HSE06, as a correction to r2SCAN+rVV10 predicts that the (0001) facet of HgGa2Se2 (R-3m, rhombohedral) has an ionisation energy by HSE06 of 5.63 eV and an electron affinity by HSE06 of 3.93 eV.
HSE06, as a correction to r2SCAN+rVV10 gives the (0001) facet of GaAl3Ge4As4O24 (P-3, trigonal) (remark: about 1.2 eV less on a face of like energy) an ionisation energy by HSE06 of 10.41 eV and an electron affinity by HSE06 at the most stable face of 5.85 eV.
HSE06, as a correction to r2SCAN+rVV10 gives the (1 0 1) facet of carbon (C) (Immm, orthorhombic) an ionisation energy by HSE06 of 5.66 eV and an electron affinity by HSE06 of 4.26 eV. In the lab, C (diamond, Fd-3m) shows an electron affinity of 0.37 eV (bare surface, without hydrogen). In the lab, C70 (fullerite) shows an ionisation energy of 6.4 eV (UPS).
HSE06, as a correction to r2SCAN+rVV10 predicts that the (1 0 0) facet of K2NaGaAs2 (Ibam, orthorhombic) has an ionisation energy by HSE06 of 2.96 eV and an electron affinity by HSE06 of 0.99 eV.
HSE06, as a correction to r2SCAN+rVV10 gives the (001) surface of BiInF8 (C2/m) (remark: the crystal distorts in a learned potential) an ionisation energy by HSE06 of 12.15 eV and an electron affinity by HSE06 at the most stable face of 7.11 eV.
HSE06, as a correction to r2SCAN+rVV10 gives the (0 1 0) facet of GeSi15C16 (Pm, monoclinic) an ionisation energy by HSE06 of 6.21 eV and an electron affinity by HSE06 of 3.22 eV.
HSE06, as a correction to r2SCAN+rVV10 gives the (0001) facet of lithium bismuthate (LiBiO3) (R-3, rhombohedral) an ionisation energy by HSE06 of 8.18 eV and an electron affinity by HSE06 at the most stable face of 5.51 eV.
HSE06, as a correction to r2SCAN+rVV10 gives the (0 0 1) facet of In(SeO4)(OH) (P21/c, monoclinic) an ionisation energy by HSE06 of 9.28 eV and an electron affinity by HSE06 at the most stable face of 4.75 eV.
HSE06, as a correction to r2SCAN+rVV10 predicts that the (0 0 1) facet of WMo2Te6 (Cmcm, orthorhombic) (against: TiO2) has an ionisation energy by HSE06 of 5.05 eV and an electron affinity by HSE06 of 3.82 eV.
HSE06, as a correction to r2SCAN+rVV10 gives the (0 0 1) facet of MoTe5O18 (P21, monoclinic) an ionisation energy by HSE06 of 10.48 eV and an electron affinity by HSE06 at the most stable face of 7.46 eV.
HSE06, as a correction to r2SCAN+rVV10 gives the (0 0 1) facet of bismuth diselenide (BiSe2) (C2/m, monoclinic) an ionisation energy by HSE06 of 5.09 eV and an electron affinity by HSE06 at the most stable face of 3.93 eV.
HSE06, as a correction to r2SCAN+rVV10 gives the (0 0 1) facet of Ti6WO15 (P21/m, monoclinic) an ionisation energy by HSE06 of 9.87 eV and an electron affinity by HSE06 at the most stable face of 7.13 eV.